silica (SiO2), (001) slab, ~9 Å thick, outermost O replaced by S
functional: rev-vdW-DF2
EA: 4.45 eV